Calculated properties

compound	symmetry	theory	volume per atom [Å3/atom]
Se4 Si1 Sr2	No. 4	r²SCAN+rVV10	27.7
Br1 Cl3 Pb2	No. 160	r2SCAN	30.0